Simulation summary

rVV10 predicts that ordered Mg₀.₂₅Cd₀.₇₅At₂ (I4̄2m, no. 121) has a computed band gap of 1.00 eV.
PBEsol gives ordered Sc₄ZrZn₀.₅Hg₀.₅ (I4/mmm, no. 139) a computed band gap of 0.00 eV.
PBEsol gives BaCdH₂O₂F₂ (Pm, no. 6) a computed band gap of 3.17 eV.
HSE06 gives SrNbIr2Al (I-4m2) a computed band gap of 0.00 eV.